LDA gives CrIrGa₂ (1 1 0) [Fm3̄m, cubic] (10.7 Å film) (remark: doubtful: it includes the strain energy of another functional's geometry) a surface energy of 1.67 J/m^2. HSE06 predicts that YNi₂CuGa₄ (101̄0) [R3̄m, rhombohedral] (4.7 Å film) (remark: doubtful: it includes the strain energy of another functional's geometry) has a surface energy of 1.16 J/m^2. r2SCAN+SOC gives ZrTaC (1 1 0) [C2/m, monoclinic] (12.1 Å film) a surface energy of 2.86 J/m^2. r2SCAN+SOC predicts that Rh₂Al₃ (101̄0) [P3̄m1, trigonal] (10.8 Å film) (remark: doubtful: it includes the strain energy of another functional's geometry) has a surface energy of 2.07 J/m^2. EAM (force field) gives W₇Co₆ (101̄1) [R3̄m, rhombohedral] (4.1 Å film) a surface energy of 2.61 J/m^2. PBEsol predicts that Nb₈Co (1 0 0) [I4/mmm, tetragonal] (19.2 Å film) has a surface energy of 2.80 J/m^2. HSE12s predicts that SrPtAgGa₂ (1 0 0) [P4/nmm, tetragonal] (4.4 Å film) (remark: doubtful: it includes the strain energy of another functional's geometry) has a surface energy of 0.87 J/m^2. LDA gives the (101̄0) facet of SiO₂ (silica) [R32, rhombohedral] (4.6 Å film) a surface energy of 1.21 J/m^2. In the lab, SiO2 (quartz, P3121) shows a surface energy of 1.03 J/m² (single crystal, (10-10) face, fracture surface energy). HSEsol predicts that the (100) surface of Li2BaSiTe4 [I-42m] (11.2 Å film) (remark: doubtful: it includes the strain energy of another functional's geometry) has a surface energy of 0.35 J/m^2. HISS predicts that Sc₂IrCo (1 1 0) [Fm3̄m, cubic] (11.1 Å film) (remark: doubtful: it includes the strain energy of another functional's geometry) has a surface energy of 1.94 J/m^2. mBEEF predicts that PtAgBi₂ (101̄0) [P3̄m1, trigonal] (11.5 Å film) (remark: doubtful: it includes the strain energy of another functional's geometry) has a surface energy of 0.58 J/m^2. PET-OMAD-S (machine-learned potential) predicts that Sr₂AgAl (0 1 0) [P2₁/m, monoclinic] (11.6 Å film) has a surface energy of 0.60 J/m^2. LDA predicts that MnPt₂Al (1 1 0) [P4/mmm, tetragonal] (8.0 Å film) (remark: not the ground state; doubtful: it includes the strain energy of another functional's geometry) has a surface energy of 2.15 J/m^2. PBEsol gives Cu₂ZnSnSeTe₃ (0 1 0) [Cm, monoclinic] (8.5 Å film) a surface energy of 0.44 J/m^2. PBEsol predicts that Ba₂AuCuAs₂ (112̄0) [P6̄m2, hexagonal] (11.0 Å film) has a surface energy of 0.74 J/m^2. MACE-MPA-0 (machine-learned potential) gives CaIrSn (1 0 0) [P4/nmm, tetragonal] (11.0 Å film) a surface energy of 0.77 J/m^2.